Computed values

Sr6GeN2 (C2/m), (010) surface, 10.5 Å film
functional: HSE12s
calculated E_gap: 0.00 eV

CaNi2 (P63/mmc), (10-10) surface, 8.6 Å film
functional: GGA-PBEsol
density of states N(E) averaged over approximately EF ± 0.2 eV: 1.247 states/eV per atom